Calculated properties

| Formula | Theory | Minimum adatom–Au distance at the TS of the lowest-barrier hop [angstrom] | Height above the topmost atom of the clean surface at the saddle point of the lowest-barrier hop [angstrom] | q_Bader(TS), lowest-barrier hop [e] | Unsigned Hirshfeld spin moment of the adatom in the transition state for the easiest hop [Bohr magnetons] |
|---|---|---|---|---|---|
| single nitrogen atom on the (100) face of gold | r2SCAN+rVV10 | 2.01 | 1.09 | -0.59 | 0.78 |